{"formula": "K2SeS2", "sg": "Cc, monoclinic", "case": "phosphorus at the selenium position (PSe), 1 out of 6", "xc": "PBEsol", "theoretical widest band gap in the vicinity of the Fermi level [eV]": 0.482, "theoretical electronic gap between occupied and empty levels [eV]": 0.482}
{"formula": "ordered Al0.5Ga0.5P", "sg": "P-4m2, tetragonal", "xc": "PBE", "cell parameter a [Å]": 3.897, "unit-cell edge length c [Å]": 5.502}
{"formula": "Si5GeN8", "sg": "I-4", "xc": "PBEsol", "mean high-frequency relative permittivity": 4.880, "n_avg (long-wavelength limit, mean over directions)": 2.209, "refractive index difference ne − no": 0.000}
{"formula": "ordered Sn0.5Ge0.5O2", "sg": "Cmmm, orthorhombic", "xc": "PBEsol", "cell parameter a [Å]": 6.456, "lattice constant b [Å]": 6.560, "unit-cell edge length c [Å]": 3.054, "calculated density [g cm⁻³]": 6.557, "mean NN distance [Å]": 1.932, "mean Ge–neighbor distance (6 nearest neighbors) [Å]": 1.927}
{"formula": "SrHfO3", "sg": "Pnma", "case": "(001) surface, 11.5 Å film", "xc": "SevenNet-l3i5 (machine-learned potential)", "surface energy per unit area [J/m2]": 1.19}
{"formula": "ordered WGe0.5Si1.5(010)", "sg": "Amm2, orthorhombic", "case": "9.1 Å thin film", "xc": "PBE", "work function [eV]": 4.37}
{"formula": "BaNCSCl(010)", "sg": "P2_1/m, monoclinic", "case": "6.9 Å thin film", "xc": "PBEsol", "surface energy per unit area [J/m2]": 0.32}
{"formula": "Sn3Si15Ge17Sb", "sg": "R3m, rhombohedral", "xc": "LDA", "theoretical electronic gap between occupied and empty levels [eV]": 0.000}
{"formula": "Heusler Ni2MnSb(110)", "case": "4.2 Å thin film", "xc": "PBEsol", "mean NN distance [Å]": 2.484, "slab thickness d between the centres of the outermost atoms [Å]": 2.563, "min. internuclear distance [Å]": 2.455}
{"formula": "arsenic trisulfide", "sg": "P-1, triclinic", "case": "sheet, thickness of 2 layers", "xc": "PBE+D3(BJ)", "VBM depth below vacuum [eV]": 5.52}
{"formula": "GST124", "sg": "R3m, rhombohedral", "case": "sheet, 1 layer thick", "xc": "rev-vdW-DF2", "mean NN distance [Å]": 2.979, "geometric thickness (center to center of the outermost atoms) [Å]": 11.14, "cell parameter a [Å]": 4.236}
{"formula": "CuPt-ordered Ga2AsSb", "sg": "R3m", "case": "(11-20) surface, 6.3 Å film", "xc": "LDA", "remark": "doubtful: it includes the strain energy of another functional's geometry", "surface energy per unit area [J/m2]": 0.70}